{"formula": "VRh3Zn2", "sg": "P4/mmm", "xc": "r²SCAN", "mean atoms-in-molecules (AIM) charge on V [e]": 1.26, "mean atoms-in-molecules (AIM) charge on Rh [e]": -0.70, "mean atoms-in-molecules (AIM) charge on Zn [e]": 0.42}
{"formula": "Tb₄ZrAl₁₅", "sg": "R3̄m, no. 166", "xc": "r²SCAN", "ΔHf [eV atom⁻¹]": -0.46}
{"formula": "Ac4RhO7", "sg": "C2/m", "xc": "r²SCAN", "NN Rh–O separation [Å]": 2.03, "NN Ac–O separation [Å]": 2.38}
{"formula": "Ba₅Cd₂As₄O₂", "sg": "C2/m, no. 12", "xc": "r²SCAN+rVV10", "conduction-band effective mass [m_e]": 0.39}
{"formula": "MgV3O(PO4)3", "sg": "P21", "xc": "r²SCAN+U", "average QTAIM atomic volume of Mg [Å^3]": 6.1, "average QTAIM atomic volume of V [Å^3]": 8.4, "average QTAIM atomic volume of P [Å^3]": 2.8, "average QTAIM atomic volume of O [Å^3]": 15.2}
{"formula": "CuMg2InSe4", "sg": "Cm", "xc": "r²SCAN + SOC", "spin splitting of the valence band [meV]": 0.00, "spin-splitting parameter α of the valence band [eV Å]": 0.20, "spin-orbit-induced spin splitting in the conduction band [meV]": 0.00, "coefficient α of the linear-in-k spin splitting in the conduction band [eV Å]": 0.26}
{"formula": "In4GaSn", "sg": "P4/mmm", "xc": "r²SCAN", "volume-normalised absorption cross-section of a small spherical particle in water over 400–700 nm [μm²/μm³]": 4.1, "volume-normalised absorption cross-section of a small spherical particle in water over 700–1350 nm [μm²/μm³]": 0.84}
{"formula": "LiYbNb₂O₆F", "sg": "I4̄m2, no. 119", "xc": "r²SCAN", "zz component of the Li electric-field-gradient tensor in its principal axis system [×10²¹ V/m²]": 0.21, "ηQ(Li)": 0.00, "magnitude of the Li quadrupole coupling constant [MHz]": 0.198, "max. NQR freq. (Li) [MHz]": 0.099, "zz component of the Nb electric-field-gradient tensor in its principal axis system [×10²¹ V/m²]": 3.52, "ηQ(Nb)": 0.11}
{"formula": "Ca2CuO2Br2", "sg": "I4/mmm", "xc": "r²SCAN+rVV10", "effective mass of conduction electrons within the a–b plane [m_e]": 0.83}
{"formula": "MgZnS2", "sg": "P-4m2", "xc": "r²SCAN", "dE_g/dP [meV/GPa]": 65.0, "calculated slope of Eg versus the natural logarithm of volume [eV]": -4.44, "calculated slope of the minimum direct gap vs. ln(V/V0) [eV]": -4.44, "bulk modulus [GPa]": 68.4}
{"formula": "Cm(NO₃)(SO₄)·3H₂O", "sg": "P2₁/m, no. 11", "xc": "r²SCAN+rVV10", "density of states effective mass for electrons [m_e]": 6.6, "effective conduction band density of states (300 K) [per cm³]": 4.3e+20, "energy separation to the next conduction band of the same spin [eV]": 0.16, "hole effective mass [m_e]": 27, "m*_DOS,h [m_e]": 15, "NV (300 K) [per cm³]": 1.5e+21}
{"formula": "suolunite (Ca2Si2O5(OH)2·H2O)", "sg": "Fdd2", "xc": "r²SCAN + SOC", "spin splitting of the valence band [meV]": 0.00, "spin-orbit-induced spin splitting in the conduction band [meV]": 0.00}
{"formula": "MoFe₂Pt", "sg": "I4̄m2, no. 119", "xc": "r²SCAN", "real dielectric function ε1(633 nm)": 10, "imaginary part of the dielectric function at 633 nm": 32}
{"formula": "Mg₃PtGa₃", "sg": "C2/m, no. 12", "xc": "r²SCAN", "N(EF) with SOC [per eV per atom]": 0.26}
{"formula": "dinickel boride (Ni₂B)", "sg": "P1̄, no. 2", "xc": "r²SCAN", "resistivity × MFP, worst axis [×10⁻¹⁶ Ω m²]": 15.4}
{"formula": "C₂₀H₃₂Cl₂MnN₄O₁₂", "sg": "P1̄, no. 2", "xc": "r²SCAN+rVV10", "zz component of the Mn electric-field-gradient tensor in its principal axis system [×10²¹ V/m²]": 2.55, "ηQ(Mn)": 0.74, "magnitude of the Mn quadrupole coupling constant [MHz]": 20.4, "max. NQR freq. (Mn) [MHz]": 5.63, "zz component of the Cl electric-field-gradient tensor in its principal axis system [×10²¹ V/m²]": -1.86, "ηQ(Cl)": 0.56}
{"formula": "Au₄Ga₄Sn₃", "sg": "Immm, no. 71", "xc": "r²SCAN", "N(EF) with SOC [per eV per atom]": 0.40}
{"formula": "LiLaPdSn", "sg": "F4̄3m, no. 216", "xc": "r²SCAN", "mean atoms-in-molecules (AIM) charge on Li [e]": 0.85, "mean atoms-in-molecules (AIM) charge on La [e]": 1.31, "mean atoms-in-molecules (AIM) charge on Pd [e]": -1.15, "mean atoms-in-molecules (AIM) charge on Sn [e]": -1.01}
{"formula": "Sc₄CoGe₈", "sg": "Pmm2, no. 25", "xc": "r²SCAN", "interband part of Im ε(ω) at a photon energy of 0.5 eV": 90, "interband part of Im ε(ω) at a photon energy of 0.75 eV": 55, "interband part of Im ε(ω) at a photon energy of 1 eV": 39, "interband part of Im ε(ω) at a photon energy of 1.25 eV": 26, "interband part of Im ε(ω) at a photon energy of 1.5 eV": 20, "interband part of Im ε(ω) at a photon energy of 2 eV": 20}
{"formula": "Pm₃AuO₆", "sg": "P1̄, no. 2", "xc": "HSE06", "remark": "4f levels left out", "calculated band gap [eV]": 3.45}
{"formula": "Sr₂ScRhO₆", "sg": "Fm3̄m, no. 225", "xc": "r²SCAN", "ΔHf [eV atom⁻¹]": -2.58}
{"formula": "Rb₃CaNi₂F₉", "sg": "P3̄m1, no. 164", "xc": "r²SCAN+U", "NN Ni–F separation [Å]": 2.01, "NN Ca–F separation [Å]": 2.22, "NN Rb–F separation [Å]": 2.92}
{"formula": "AgIn₂", "sg": "Fm3̄m, no. 225", "xc": "r²SCAN", "interband part of Im ε(ω) at a photon energy of 0.5 eV": 24, "interband part of Im ε(ω) at a photon energy of 0.75 eV": 29, "interband part of Im ε(ω) at a photon energy of 1 eV": 22, "interband part of Im ε(ω) at a photon energy of 1.25 eV": 27, "interband part of Im ε(ω) at a photon energy of 1.5 eV": 40, "interband part of Im ε(ω) at a photon energy of 2 eV": 20}
{"formula": "Ni₂₁InB₂₀", "sg": "Pm3̄m, no. 221", "xc": "r²SCAN", "L* value": 72, "CIELAB a*": 4, "CIELAB b*": 2, "C* (CIELAB color)": 4}
{"formula": "C₁₃H₁₅N₂O₅PS", "sg": "P1̄, no. 2", "xc": "r²SCAN+rVV10", "conduction-band effective mass [m_e]": 15.00}
{"formula": "BaCu₂Te₂", "sg": "Pnma, no. 62", "xc": "r²SCAN + SOC", "spin splitting of the valence band [meV]": 0.00, "spin-splitting parameter α of the valence band [eV Å]": 0.00, "spin-orbit-induced spin splitting in the conduction band [meV]": 0.00, "coefficient α of the linear-in-k spin splitting in the conduction band [eV Å]": 0.00}
{"formula": "PbTcO3", "sg": "Fd-3m", "xc": "r²SCAN", "remark": "metallic, and in good metals electrons carry most of the heat", "ratio of bulk modulus to shear modulus": 2.10, "longitudinal speed of sound [km s⁻¹]": 5.62, "vt [km s⁻¹]": 3.03, "mean sound speed [km s⁻¹]": 3.38, "Debye temperature θD [K]": 419, "κ_min [W/(m K)]": 1.1}
{"formula": "Hg₂Zn₂O₂(SeO₄)₂·H₂O", "sg": "Pbcm, no. 57", "xc": "r²SCAN shifted to the HSE06 gap", "real part of the refractive index for E ∥ a at 589 nm": 1.94, "refractive index nb at 589 nm": 1.93, "n (E ∥ c, λ = 589 nm)": 1.86}
{"formula": "FeInCrF₆", "sg": "C2, no. 5", "xc": "HSE06", "calculated band gap [eV]": 3.18}
{"formula": "CsRb₂PuBr₅", "sg": "Immm, no. 71", "xc": "r²SCAN+rVV10", "V/N [Å³/atom]": 41.8}
{"formula": "Ce₆O₅N", "sg": "C2/m, no. 12", "xc": "r²SCAN", "mean atoms-in-molecules (AIM) charge on Ce [e]": 1.51, "mean atoms-in-molecules (AIM) charge on O [e]": -1.45, "mean atoms-in-molecules (AIM) charge on N [e]": -1.84}
{"formula": "Y₄As₂PTe", "sg": "P2/m, no. 10", "xc": "r²SCAN+rVV10", "average QTAIM atomic volume of Y [Å^3]": 15.7, "average QTAIM atomic volume of As [Å^3]": 33.6, "average QTAIM atomic volume of P [Å^3]": 32.9, "average QTAIM atomic volume of Te [Å^3]": 37.5}